[optB88-vdW] orthorhombic ZnNiO2 (Pmmm): maximum site-projected spin moment = 1.298 μB
[hybrid DFT (HSE06)] rhombohedral NaFeSe3 (R-3): maximum site-projected spin moment = 3.387 μB
[MS-PBEl] monoclinic CsVS2 (C2/c), -3% uniaxial strain along [010]: maximum site-projected spin moment = 0.000 μB
[DFT (LDA)] monoclinic BeMn3Se4 (Cm): maximum site-projected spin moment = 3.860 μB
[HSE06+D3(BJ)] monoclinic PbMnBr2I2 (C2/m), on the lattice of PbCdBr2I2: maximum site-projected spin moment = 4.657 μB
[LDA+U] monoclinic VPb2Br6 (C2/m), on the lattice of VPb2I6: maximum site-projected spin moment = 2.710 μB
[LAK] Fr2CsCuF6 (Fm-3m), on the lattice of Fr2CsAgF6: maximum site-projected spin moment = 1.188 μB
[HISS] rhombohedral AgFe2IO6 (R3): maximum site-projected spin moment = 4.135 μB